Calculated properties

With PBEsol, we obtain for Zr$_{2}$VTa in R$\bar{3}$m (remark: not the ground state) a DOS within ~0.4 eV of E$_{F}$ of 1.623 states/eV per atom, a Hill shear modulus of 24.51 GPa, a Young's modulus (Voigt–Reuss–Hill average) of 68.97 GPa, a c$_{11}$ of 155.1 GPa, a c$_{12}$ of 106.7 GPa and a c$_{13}$ of 106.1 GPa.

Calculations on CaCdGa$_{3}$ in F222 with HISS yield a DOS within ~0.4 eV of E$_{F}$ of 0.184 states/eV per atom.

With PBEsol, we obtain for Hf$_{2}$GaO in Cm a DOS within ~0.4 eV of E$_{F}$ of 0.621 states/eV per atom.

Calculations on LaScOTe$_{2}$ in P4/nmm with r2SCAN (remark: doubtful) yield a DOS within ~0.4 eV of E$_{F}$ of 0.236 states/eV per atom.